First-principles data

Q: What does r2SCAN+rVV10 shifted to the HSE06 gap give for C8H8CuN10O4 in P21/c?
A: The E_onset (direct absorption, α = 1/μm) is 4.53 eV, the calculated absorption threshold measured from the band-gap energy is 1.03 eV, the E_onset (direct absorption, α = 10/μm) is 4.60 eV, the direct absorption coefficient at 589 nm is 0.00 per μm and the ideal solar cell efficiency for a 0.5 μm thick absorber with direct absorption only is 0.2 %.

Task: estimate the r2SCAN shifted to the HSE06 gap result for Gd4Zr3O12 in P1.
Answer: E_onset (direct absorption, α = 1/μm) 5.92 eV, calculated absorption threshold measured from the band-gap energy 0.19 eV, E_onset (direct absorption, α = 10/μm) 6.20 eV, direct absorption coefficient at 589 nm 0.00 per μm and ideal solar cell efficiency for a 0.5 μm thick absorber with direct absorption only 0.0 %